First-principles data

crystal	space group	method	remark	mixing energy relative to AlAs and AlP in the F-43m structure [meV per atom]
ordered AlAs0.5P0.5	P-4m2, no. 115	PET-OMAD-S+D3(BJ) (machine-learned potential)	-	4.429
ordered AlAs0.75P0.25	P-43m, no. 215	RPBE	doubtful: it includes the strain energy of another functional's geometry	5.993